Calculations on one N2 molecule in CaMgSi2O6 in the amorphous state (guest stationary in the most stable position of one cell, its centre 2.26 Å from the nearest atom of the empty glass, nearest guest–host pair N–O at 2.43 Å) with r²SCAN+rVV10 (remark: a learned potential made the glass) yield a highest harmonic frequency of the guest (host atoms fixed) of 2500 cm^-1, a rigid-host harmonic frequency ω of guest mode 2 (in descending order of frequency) of 280 cm^-1, a 3rd highest harmonic frequency of the guest (host atoms fixed) of 270 cm^-1, a 4th highest harmonic eigenfrequency of the guest with the glass immobilised of 230 cm^-1, a 5th highest harmonic eigenfrequency of the guest with the glass immobilised of 170 cm^-1 and a 6th highest harmonic eigenfrequency of the guest with the glass immobilised of 150 cm^-1.
Calculations on one N2 molecule in Ga2O3 in the amorphous state (guest stationary in the most stable position of one cell, its centre 2.36 Å from the nearest atom of the empty glass, nearest guest–host pair N–O at 2.37 Å) with r²SCAN+rVV10 (remark: a learned potential made the glass) yield a highest harmonic frequency of the guest (host atoms fixed) of 2460 cm^-1, a rigid-host harmonic frequency ω of guest mode 2 (in descending order of frequency) of 330 cm^-1, a 3rd highest harmonic frequency of the guest (host atoms fixed) of 260 cm^-1, a 4th highest harmonic eigenfrequency of the guest with the glass immobilised of 220 cm^-1, a 5th highest harmonic eigenfrequency of the guest with the glass immobilised of 180 cm^-1 and a 6th highest harmonic eigenfrequency of the guest with the glass immobilised of 130 cm^-1.
With r²SCAN+rVV10, we obtain for one NO molecule in normal-density amorphous SiO2 generated by bond switching (at one cell's bottleneck, in a ring of 7 Si and 7 O atoms, centred 2.33 Å from the nearest atom of the undisturbed glass, closest contact N to O 2.56 Å, at the transition state) (remark: the glass is a bond-switching model; the search can miss sites where the gas takes an electron or reacts) a highest harmonic frequency of the guest (host atoms fixed) of 1970 cm^-1, a rigid-host harmonic frequency ω of guest mode 2 (in descending order of frequency) of 250 cm^-1, a 3rd highest harmonic frequency of the guest (host atoms fixed) of 190 cm^-1, a 4th highest harmonic eigenfrequency of the guest with the glass immobilised of 190 cm^-1 and a 5th highest harmonic eigenfrequency of the guest with the glass immobilised of 170 cm^-1.
Calculations on one triplet O2 molecule in MgSiO3 in the amorphous state (at one cell's bottleneck, in a ring of 2 Mg, 4 Si and 6 O atoms, centred 1.97 Å from the nearest atom of the undisturbed glass, closest contact O to O 2.25 Å, at the transition state) with r²SCAN+rVV10 (remark: a learned potential made the glass; bonds of the glass change; the search can miss sites where the gas takes an electron or reacts; a lower path may be missing) yield a highest harmonic frequency of the guest (host atoms fixed) of 1490 cm^-1, a rigid-host harmonic frequency ω of guest mode 2 (in descending order of frequency) of 400 cm^-1, a 3rd highest harmonic frequency of the guest (host atoms fixed) of 310 cm^-1, a 4th highest harmonic eigenfrequency of the guest with the glass immobilised of 220 cm^-1 and a 5th highest harmonic eigenfrequency of the guest with the glass immobilised of 150 cm^-1.
With r²SCAN+rVV10, we obtain for one HCl molecule in GeSe2 in the amorphous state (guest stationary in the most stable position of one cell, its centre 3.3 Å from the nearest atom of the empty glass, nearest guest–host pair H–Se at 2.26 Å) (remark: a learned potential made the glass) a highest harmonic frequency of the guest (host atoms fixed) of 2320 cm^-1, a rigid-host harmonic frequency ω of guest mode 2 (in descending order of frequency) of 490 cm^-1, a 3rd highest harmonic frequency of the guest (host atoms fixed) of 470 cm^-1, a 4th highest harmonic eigenfrequency of the guest with the glass immobilised of 100 cm^-1, a 5th highest harmonic eigenfrequency of the guest with the glass immobilised of 70 cm^-1 and a 6th highest harmonic eigenfrequency of the guest with the glass immobilised of 50 cm^-1.
With r²SCAN+rVV10, we obtain for one H2 molecule in amorphous In2O3 (at one cell's bottleneck, in a ring of 4 In and 4 O atoms, centred 1.74 Å from the nearest atom of the undisturbed glass, closest contact H to O 1.67 Å, at the transition state) (remark: a learned potential made the glass; bonds of the glass change; for the intact gas, which may also react with the glass) a highest harmonic frequency of the guest (host atoms fixed) of 3760 cm^-1, a rigid-host harmonic frequency ω of guest mode 2 (in descending order of frequency) of 1010 cm^-1, a 3rd highest harmonic frequency of the guest (host atoms fixed) of 880 cm^-1, a 4th highest harmonic eigenfrequency of the guest with the glass immobilised of 790 cm^-1 and a 5th highest harmonic eigenfrequency of the guest with the glass immobilised of 490 cm^-1.
Calculations on one triplet O2 molecule in amorphous MgAl2O4 (at one cell's lowest site, centred 2.6 Å from the nearest atom of the undisturbed glass, closest contact O to Mg 2.45 Å, at rest) with r²SCAN+rVV10 (remark: a learned potential made the glass; the search can miss sites where the gas takes an electron or reacts) yield a highest harmonic frequency of the guest (host atoms fixed) of 1600 cm^-1, a rigid-host harmonic frequency ω of guest mode 2 (in descending order of frequency) of 220 cm^-1, a 3rd highest harmonic frequency of the guest (host atoms fixed) of 190 cm^-1, a 4th highest harmonic eigenfrequency of the guest with the glass immobilised of 180 cm^-1, a 5th highest harmonic eigenfrequency of the guest with the glass immobilised of 110 cm^-1 and a 6th highest harmonic eigenfrequency of the guest with the glass immobilised of 70 cm^-1.
With r²SCAN+rVV10, we obtain for one CH4 molecule in TiSi2O6 in the amorphous state (guest stationary in the most stable position of one cell, its centre 3.01 Å from the nearest atom of the empty glass, nearest guest–host pair H–O at 2.42 Å) (remark: a learned potential made the glass) a 7th highest harmonic eigenfrequency of the guest with the glass immobilised of 1320 cm^-1, a 8th highest harmonic eigenfrequency of the guest with the glass immobilised of 1310 cm^-1, a 9th highest harmonic eigenfrequency of the guest with the glass immobilised of 1310 cm^-1, a 10th highest harmonic eigenfrequency of the guest with the glass immobilised of 240 cm^-1, a 11th highest harmonic eigenfrequency of the guest with the glass immobilised of 180 cm^-1 and a 12th highest harmonic eigenfrequency of the guest with the glass immobilised of 180 cm^-1.
With r²SCAN+rVV10, we obtain for one Ar atom in Hf2Si2O5N2 in the amorphous state (at one cell's bottleneck, in a ring of 2 Hf, 4 Si, 2 N and 4 O atoms, centred 1.83 Å from the nearest atom of the undisturbed glass, closest contact Ar to O 2.43 Å, at the transition state) (remark: a learned potential made the glass) a highest harmonic frequency of the guest (host atoms fixed) of 350 cm^-1 and a rigid-host harmonic frequency ω of guest mode 2 (in descending order of frequency) of 300 cm^-1.
With r²SCAN+rVV10, we obtain for one triplet O2 molecule in Al2O3 in the amorphous state (transition-state geometry, bottleneck of one simulation cell, centered 1.27 Å from the nearest atom of the unperturbed host, shortest guest–host contact 2.14 Å (O···O)) (remark: a learned potential made the glass; bonds of the glass change; the search can miss sites where the gas takes an electron or reacts; for the intact gas, which may also react with the glass; the gas only turns or shifts at the saddle; the gas is partly an ion, which semilocal DFT favours; the barrier is only a lower bound for its path; a lower path may be missing) a highest harmonic frequency of the guest (host atoms fixed) of 1350 cm^-1, a rigid-host harmonic frequency ω of guest mode 2 (in descending order of frequency) of 310 cm^-1, a 3rd highest harmonic frequency of the guest (host atoms fixed) of 280 cm^-1, a 4th highest harmonic eigenfrequency of the guest with the glass immobilised of 270 cm^-1 and a 5th highest harmonic eigenfrequency of the guest with the glass immobilised of 240 cm^-1.
Calculations on one triplet O2 molecule in ZrO2 in the amorphous state (guest stationary in the most stable position of one cell, its centre 1.92 Å from the nearest atom of the empty glass, nearest guest–host pair O–Zr at 2.37 Å) with r²SCAN+rVV10 (remark: a learned potential made the glass; the search can miss sites where the gas takes an electron or reacts) yield a highest harmonic frequency of the guest (host atoms fixed) of 1480 cm^-1, a rigid-host harmonic frequency ω of guest mode 2 (in descending order of frequency) of 310 cm^-1, a 3rd highest harmonic frequency of the guest (host atoms fixed) of 250 cm^-1, a 4th highest harmonic eigenfrequency of the guest with the glass immobilised of 240 cm^-1, a 5th highest harmonic eigenfrequency of the guest with the glass immobilised of 150 cm^-1 and a 6th highest harmonic eigenfrequency of the guest with the glass immobilised of 120 cm^-1.
With r²SCAN+rVV10, we obtain for one Kr atom in Ta2O5 in the amorphous state (at one cell's bottleneck, in a ring of 6 Ta and 6 O atoms, centred 1.66 Å from the nearest atom of the undisturbed glass, closest contact Kr to O 2.50 Å, at the transition state) (remark: a learned potential made the glass; bonds of the glass change; one of the path's saddles is unconfirmed, so the barrier may be too low) a highest harmonic frequency of the guest (host atoms fixed) of 240 cm^-1 and a rigid-host harmonic frequency ω of guest mode 2 (in descending order of frequency) of 160 cm^-1.
With r²SCAN+rVV10, we obtain for one He atom in amorphous SiOₓ with x = 1.5 (modelled as Si44O66) (at one cell's bottleneck, in a ring of 8 Si and 7 O atoms, centred 1.93 Å from the nearest atom of the undisturbed glass, closest contact He to O 2.25 Å, at the transition state) (remark: the glass is a bond-switching model) a highest harmonic frequency of the guest (host atoms fixed) of 560 cm^-1 and a rigid-host harmonic frequency ω of guest mode 2 (in descending order of frequency) of 260 cm^-1.